| Crystal | Symmetry | Case | Theory | Remark | Result |
|---|---|---|---|---|---|
| MgCdTe2 | Pmc21, orthorhombic | - | r2SCAN+rVV10 | - | mean atomic volume 34.0 Å^3/atom |
| TiSi2O6 | C2/c, monoclinic | Nd(Ti) center | r2SCAN with HSE06 band edges | further charges may be stable | ZPL position for electron capture by a center of charge 0 3.44 eV; d_FC (electron capture, initial charge state 0) 1.16 eV; avg. phonon energy (e⁻ capture at q = 0) 80 meV; lower bound on the HR factor for electron capture at charge 0 14.6; classical NMP barrier (e⁻ capture, initial charge state 0) 1.12 eV; photoluminescence peak energy for radiative recombination of a conduction-band electron with the defect in charge state 0 2.28 eV |
| Sr6ZrO8 | Fm-3m | Sr vacancy | hybrid DFT (HSE06) | - | (−/2−) thermodynamic transition level above the valence band edge 1.11 eV; (−/2−) thermodynamic transition level below the conduction band edge 4.19 eV |
| CdZn4Se4S | Imm2, orthorhombic | v(Cd) center, in the growth that favours it most | r2SCAN with HSE06 band edges | further charges may be stable | defect formation energy at mid-gap 1.31 eV |
| tetragonal WSi2 | I4/mmm, tetragonal | dilute Ta dopant | DFT (r2SCAN) | it replaces W | solution energy at the solubility limit 0.28 eV; volume change 2.7 Å³ per solute atom |
| HfZrO4 | Pc, monoclinic | Ta(Hf)-Al(Hf) complex, an ordered alloy | PBE0 | some electrons of Al_Hf–Ta_Hf(-5) may be the host's own; Al_Hf–Ta_Hf(-5) may not be converged; some electrons of Ta_Hf(-4) may be the host's own | pair binding energy for (Al(Hf)–Ta(Hf))^{5-} from Al(Hf)^{-} + Ta(Hf)^{4-} (energy cost of separating the pair) -0.21 eV |
| UCr2Al20 | Fd-3m | (111) surface, ending in 3 Al over 3 Al and U | DFT (r2SCAN) | - | WF 4.14 eV |
| Al2O3 | - | molybdenum hopping between interstitial positions, corundum, +2 charge state, unpaired electrons: 2 | RPA+ on HSE06's orbitals | 1 of the search's elastic bands or relaxations gave no result, which could hide a lower path; this method missed its lab check | E_mig for diffusion along [0 0 1] 3.50 eV |
| Sr5Ge2N6 | C2/c, monoclinic | v(N) center, site 8f at 0.22 0.07 0.44 | DD-RSH-CAM | - | (3+/2+) thermodynamic transition level above the valence band edge 1.01 eV; (3+/2+) thermodynamic transition level below the conduction band edge 2.02 eV; (2+/+) thermodynamic transition level above the valence band edge 1.24 eV; (2+/+) thermodynamic transition level below the conduction band edge 1.79 eV; (+/0) thermodynamic transition level above the valence band edge 2.59 eV; (+/0) thermodynamic transition level below the conduction band edge 0.44 eV |
| SrPtIn2 | Cmcm, orthorhombic | v(Pt)^{0} center, Pt-rich | DFT (r2SCAN) | - | unrelaxed defect formation energy 2.26 eV; change in total magnetization 0.0 μB |
| CuAl0.5Ga0.5Te2 | I-42d | random alloy | r2SCAN+rVV10 | - | E_form -0.36 eV atom⁻¹ |
| Mg4ZnO5 | C2/m, monoclinic | - | DFT (r2SCAN) | - | calculated bandgap energy 4.35 eV |
| AgInTiS3 | Cmcm, orthorhombic | (010) surface plane, top layer Ag, then In | DFT (r2SCAN) | - | direction-averaged surface stress (tensile positive) -1.0 N/m |
| Ba3V2O8 | R-3m | N on O's site, site 6c at 0 0 0.33 | r2SCAN with HSE06 band edges | further charges may be stable | number of unpaired spins in charge state +3 0.00; number of unpaired spins in charge state +2 1; number of unpaired spins in charge state +1 0.00; number of unpaired spins in charge state 0 1; number of unpaired spins in charge state -1 0.00 |
| Hf3SiO8 | I-42m, tetragonal | electron self-trapping | DFT (r2SCAN) | - | E_trap 0.60 eV; trap level below the conduction band edge 1.49 eV; strain energy of the distorted lattice 0.89 eV; activation energy for hopping 0.23 eV |
| BaTe2 | I4/mcm | (101) surface, ending in Te over Ba | r2SCAN+rVV10 | - | surface formation energy 0.53 J m⁻² |